DFT results

* Nb6CuAsP [P-6]: MS-PBEl (remark: doubtful: the cell and its end members may not have kept one structure) Nb6CuP2–Nb6CuAs2 mixing energy (P-62m endmembers as reference) -23.70 meV atom⁻¹